Calculated properties

* O2 Si1 in Ima2, V<sub>O</sub>[0] (site 2 of 3), 36-atom cell, Si-rich: DFT (PBEsol) ΔE<sub>f</sub> 1.20 eV
* MgCd4Te5 in Imm2, (100) surface, 9.3 Å film: DFT (PBE) ionization potential (IP) 5.42 eV